First-principles data

RPBE at r2SCAN's lattice run on wurtzite gallium(III) nitride, defect pair of substitutional Sn on the Ga site and substitutional Li on the Ga site (Sn_Ga–Li_Ga), charge -1, Cs symmetry finished: ⟨d(Li–N)⟩ over 4 N neighbors of the defect Li = 1.989 angstrom